Computed values

FeGa4 (Im-3m), (110)-oriented surface by DFT-r2SCAN => H2O adsorption energy ΔE_ads in the molecular state from r2SCAN -0.32 eV
Sc5MgGa3 (P63/mcm), (10-10)-oriented surface by DFT-r2SCAN => H2O adsorption energy ΔE_ads in the molecular state from r2SCAN -0.98 eV
fcc Ir (Fm-3m), (111) surface by DFT-r2SCAN => H2O adsorption energy ΔE_ads in the molecular state from r2SCAN -0.41 eV
Hf4C3 (C2/c), (24-1) surface by DFT-r2SCAN => H2O adsorption energy ΔE_ads in the molecular state from r2SCAN -0.88 eV
Ti2ReB2 (P4/mbm), (201)-oriented surface by DFT-r2SCAN => H2O adsorption energy ΔE_ads in the molecular state from r2SCAN -0.91 eV
HfNi3Si2 (C2/m), (100) surface by DFT-r2SCAN => H2O adsorption energy ΔE_ads in the molecular state from r2SCAN -1.23 eV
Ti3ZnN (Cmcm), (010) surface by DFT-r2SCAN => H2O adsorption energy ΔE_ads in the molecular state from r2SCAN -1.00 eV
Mn4N3 (I4/mmm), (001) surface by DFT-r2SCAN => H2O adsorption energy ΔE_ads in the molecular state from r2SCAN -0.49 eV
SmTl3 (Pm-3m), (111)-oriented surface by DFT-r2SCAN => H2O adsorption energy ΔE_ads in the molecular state from r2SCAN -0.79 eV
NiGeSb (P21/c), (100)-oriented surface by DFT-r2SCAN => H2O adsorption energy ΔE_ads in the molecular state from r2SCAN -0.21 eV
Nb7Ni6 (R-3m), (0001) surface by DFT-r2SCAN => H2O adsorption energy ΔE_ads in the molecular state from r2SCAN -0.94 eV
L12 Pd3Sn (Pm-3m), (111)-oriented surface by DFT-r2SCAN => H2O adsorption energy ΔE_ads in the molecular state from r2SCAN -0.30 eV